DFT-r2SCAN run on Zn2CuTlAs2S6 (I-42m), (100)-oriented surface finished: surface formation energy = 0.36 J/m^2
r2SCAN+rVV10 run on Sc6O4Se5 (C2/m), (001) surface finished: surface formation energy = 0.70 J/m^2
r2SCAN+rVV10 run on W2Si3As3TeS3 (P-6), (0001) surface finished: surface formation energy = 0.14 J/m^2
DFT-PBEsol run on Al4Cu3Si4 (Ibam), (010)-oriented surface finished: surface formation energy = 0.96 J/m^2
DFT-r2SCAN run on Pd3B2 (R-3c), (01-12)-oriented surface finished: surface formation energy = 1.33 J/m^2
DFT-r2SCAN run on SnZn2SiAs4 (I-4), (101)-oriented surface finished: surface formation energy = 0.73 J/m^2
r2SCAN+rVV10 run on InLi2Sb (Fm-3m), (111)-oriented surface finished: surface formation energy = 0.50 J/m^2
DFT-r2SCAN run on Sn2Rh3Si (P-62m), (0001)-oriented surface finished: surface formation energy = 1.37 J/m^2
DFT-PBEsol run on Nb4SeS3 (P-6m2), (21-30)-oriented surface finished: surface formation energy = 1.32 J/m^2
DFT-r2SCAN run on Th3PoO8 (Pm-3m), (221) surface finished: surface formation energy = 1.02 J/m^2
r2SCAN+rVV10 run on WCsOF6 (Cm), (10-2)-oriented surface finished: surface formation energy = 0.23 J/m^2
r2SCAN+rVV10 run on Sc4Te4Se (C2/m), (101) surface finished: surface formation energy = 0.54 J/m^2
DFT-r2SCAN run on Nb4NiGe (I422), (112) surface, no spin finished: surface formation energy = 2.40 J/m^2
r2SCAN+rVV10 run on NiSnO3 (R-3), (10-14) surface finished: surface formation energy = 1.46 J/m^2
DFT-r2SCAN run on Al2GaZn4Au3Li10As10 (C2), (131)-oriented surface finished: surface formation energy = 0.54 J/m^2
DFT-r2SCAN run on Mo2Ta2C3 (C2/m), (101)-oriented surface finished: surface formation energy = 2.05 J/m^2